Calculated properties

compound  symmetry  case  theory  work function [eV]
(111)-oriented Al₃Cu surface  Pm3̄m  6.7 Å thick film  LDA  4.28